Simulation summary

## Cd₃S₂Se in Cm, -2.25% biaxial strain in the (100) plane
MACE-MPA-0 (machine-learned potential) results
mean atomic volume: 27 Å³/atom

## AgReO4 in I41/a
DFT (r2SCAN) results
remark: doubtful
orientationally averaged effective hole mass (harmonic average): 2.236 m0